Task: estimate the r2SCAN+rVV10 result for SrCaAuSb (strontium calcium gold antimonide) [F-43m, cubic].
Answer: mean atomic volume 27.9 A^3/atom

Q: What does r2SCAN give for Ca3Pd2As4 (calcium palladium arsenide) [C2/m, monoclinic]?
A: The mean atomic volume is 20.8 A^3/atom.